First-principles data

RPBE gives Ru diffusion along the coincidence interface between Cu (111) and the (0001) face of β-Si3N4 (9:1 coincidence cell, rotation angle 0°, Si3N4 strained by -0.3% and -0.3%) (remark: the same calculation in r2SCAN missed its lab check; an idealized interface) an energy of the substitutional Ru above the most stable state of Ru there of 0.00 eV, an energy of the pair of substitutional Ru and a vacancy on Cu sites above the most stable state of Ru there of 0.56 eV and an energy of the Ru interstitial or interstitialcy above the most stable state of Ru there of 0.25 eV.

DFT-r2SCAN predicts that ruthenium grain-boundary diffusion along the CSL Σ5 (310)[001] symmetric tilt boundary in face-centred cubic rhodium (remark: this method missed its lab check) has an energy of the substitutional Ru above the most stable state of Ru there of 0.00 eV, an energy of the pair of substitutional Ru and a vacancy on Rh sites above the most stable state of Ru there of 1.42 eV and an energy of the Ru interstitial or interstitialcy above the most stable state of Ru there of 1.14 eV.